Simulation summary

Calculations on one impact of a neutral 35 eV Ar atom on Cl:Si$_{0.5}$Ge$_{0.5}$(100)-2×1 with one terminal Cl on each of the two atoms of every dimer (vertical incidence, aimed 0.1 Å from the highest Si, line passing 0.64 Å from an Cl at z = +1.9 Å and 0.10 Å from an Si at z = 0 (z up from the top), slab 0 K, depth below the host's top atom, negative above) with r2SCAN molecular dynamics (remark: one trajectory, not a mean) yield a kinetic energy of the slab (at 35 fs) of 24.42 eV, a kinetic energy of the slab (at 45.8 fs) of 23.72 eV, a kinetic energy of the slab (at 113.7 fs) of 14.94 eV, a kinetic energy of the slab (at 233.3 fs) of 11.23 eV, a kinetic energy of the slab (at 329.3 fs) of 9.11 eV and a kinetic energy of the slab (at 395.3 fs) of 8.37 eV. Calculations on one impact of a neutral 25 eV Ar atom on hydroxylated monoclinic HfO2(-111), with 2.3 terminal OH, 2.3 bridging OH and 2.3 H2O per nm² (incident along the normal, aimed at a point 0.1 Å from the highest Hf atom, on a line that passes 1.78 Å from O 1.0 Å below the top and 0.10 Å from Hf 2.1 Å below the top, slab at 0 K, depths below the host's highest atom, negative above it) with r2SCAN molecular dynamics (remark: the total energy wasn't well conserved; one trajectory, not a mean) yield a kinetic energy of the slab (at 1.2 fs) of 0.00 eV, a kinetic energy of the slab (at 7.1 fs) of 0.00 eV, a kinetic energy of the slab (at 13 fs) of 0.00 eV, a kinetic energy of the slab (at 18.9 fs) of 0.07 eV, a kinetic energy of the slab (at 26.2 fs) of 0.93 eV and a kinetic energy of the slab (at 30.3 fs) of 3.65 eV. With r2SCAN molecular dynamics, we obtain for one impact of a neutral 35 eV Ar atom on a-SiO$_2$ surface at a free OH coverage of 1.4 per nm² (incidence along the surface normal, impact parameter 0.34 Å with respect to O at 0.6 Å depth and 1.46 Å with respect to Si at 1.2 Å depth, surface temperature 0 K, depth counted downward from the top host atom) (remark: the total energy wasn't well conserved; one trajectory, not a mean; a learned potential made the glass) a kinetic energy of the slab (at 38.3 fs) of 15.05 eV, a kinetic energy of the slab (at 51.6 fs) of 10.07 eV, a kinetic energy of the slab (at 92.1 fs) of 11.42 eV, a kinetic energy of the slab (at 135.4 fs) of 13.14 eV, a kinetic energy of the slab (at 216.9 fs) of 12.71 eV and a kinetic energy of the slab (at 325.6 fs) of 10.26 eV. With r2SCAN molecular dynamics, we obtain for one impact of a neutral 25 eV Ar atom on clean Ru(0001) (perpendicular incidence, nominal impact point 0.1 Å from the topmost Ru, incidence axis 0.10 Å from Ru in the top layer and 1.48 Å from Ru 2.0 Å below that layer, T$_s$ = 0 K, depth zero at the host's topmost atom and increasing into the bulk) (remark: one trajectory, not a mean) a kinetic energy of the slab (at 583.9 fs) of 4.28 eV.